rhombohedral Li$_{2}$Cl$_{3}$ (space group R$\bar{3}$c) was studied in LDA, where its formation energy from the elements equals -1.5 eV per atom.

rutile magnesium difluoride (-2.4% (001) biaxial strain) was studied in PBEsol, where its unit-cell parameter a equals 4.528 angstrom, its c equals 3.114 angstrom, its calculated density equals 3.242 g/cm3, its mean NN distance equals 1.947 angstrom, its shortest Mg nearest-neighbour distance equals 1.947 angstrom and its maximum distance from Mg to its first-shell neighbors equals 2.000 angstrom. Experiment gives unstrained MgF2 (P42/mnm) a density of 3.148 g/cm³ (theoretical density). Experiment gives unstrained MgF2 (rutile, P42/mnm) a = 4.621, c = 3.052 Å.

A sheet of WS2 (+1.6% biaxial strain in its plane) was studied in PBE (remark: without LO-TO splitting), where its highest Γ-point phonon frequency equals 419 cm^-1.

Within PET-OMAD-S+D3(BJ) (machine-learned potential), triclinic ZrPtS$_{4}$ (space group P$\bar{1}$) is found to have a Hill-averaged shear modulus G$_{H}$ of 21.48 GPa, an isotropic Young's modulus in the Voigt–Reuss–Hill (VRH) scheme of 55.80 GPa, a Γ-point frequency of the computational cell's topmost phonon branch of 375.7 cm^-1, a relative energy vs. P2/m ordering of -26.62 meV atom⁻¹ and a VRH Poisson's ratio of 0.299.

Within SevenNet-0 (machine-learned potential), tetragonal HfZrC$_{2}$ (space group P4/mmm) (ε_[001] = +0.5%, uniaxial) is found to have a cell volume per atom of 13 Å^3/atom.

Within r²SCAN, triclinic LiCoP$_{2}$O$_{7}$ (space group P1) is found to have a calculated band gap on the k-point mesh, which may exceed the true gap (0 if below 0.1 eV) of 0.84 eV.

Within PBEsol, trigonal CoAl (cobalt monoaluminide) (space group P3m1) is found to have a unit-cell parameter a of 2.680 angstrom, a c of 8.025 angstrom, a calculated density of 5.715 g/cm3 and a mean NN distance of 2.430 angstrom. Experimentally, CoAl (cubic, Pm-3m) has a density of 6.04 g/cm³ (theoretical density).

wurtzite gallium monophosphide (space group P6$_{3}$mc) (ε_[1$\bar{1}$00] = +1.5%, uniaxial) was studied in TASK, where its hole effective mass (harmonic mean over directions) equals 0.324 m0. In experiments on unstrained GaP (F-43m), the hole mass is 0.5 m_e (298 K).